formula & case & functional & remark & result \\
\hline
Si(100)-(2×1):H,OH with one of each on every dimer and all OH along the same edge of the row & surface Si atom (bonded to O and 2 Si, and to N of the adsorbate; 1.4 Å below the adsorbate-free surface's top heavy atom) beside reacted Sn(NMe2)4 (split into C6H19N3Sn (with H from the slab, on Si) and C2H6N (on Si)), areal coverage of 0.85 per square nanometer & r2SCAN on r2SCAN+rVV10 geometries & other products may be lower & Bader charge of Si (ground state) 1.52 e; Bader charge of Si (with the core hole, counting its charge) 0.78 e \\
bare β-Si3N4(0001) & surface Si atom (bonded to 3 N, and to Cl of the adsorbate; 0.3 Å below the adsorbate-free surface's top heavy atom) beside reacted SiCl4 (split into Cl3Si (on N and Si) and Cl (on Si)), coverage 0.67 per nm² & r2SCAN on r2SCAN+rVV10 geometries & the surface is metastable, as it has a lower form; other products may be lower & Bader charge of Si (ground state) 2.97 e; Bader charge of Si (with the core hole, counting its charge) 2.75 e \\
α-quartz SiO2 & complex of a S substitutional on O and a P substitutional on Si (SO–PSi), charge state -1 & DFT-r2SCAN & - & Bader charge of Si (one atom 3.5 Å from the defect's centre) 3.23 e; Bader charge of O (one atom 3.6 Å from the defect's centre) -1.63 e; Bader charge of O (mean over 2 atoms 3.7 Å from the defect's centre) -1.63 e; Bader charge of O (one atom 3.9 Å from the defect's centre) -1.63 e; Bader charge of Si (one atom 3.9 Å from the defect's centre) 3.22 e; Bader charge of O (one atom 5.1 Å from the defect's centre) -1.61 e \\
clean NiSi(010) (Pnma setting, b the shortest axis) & surface Si atom (bonded to 4 Ni and Si, and to F of the adsorbate; 0.1 Å above the adsorbate-free surface's top heavy atom) beside reacted CF2 (split into CF (on Ni and Si) and F (on Si)), areal coverage of 0.89 per square nanometer & r2SCAN on r2SCAN+rVV10 geometries & the thin slab distorts; the surface is metastable, as it has a lower form; other products may be lower & Bader charge of Si (ground state) 1.22 e; Bader charge of Si (with the core hole, counting its charge) 0.51 e \\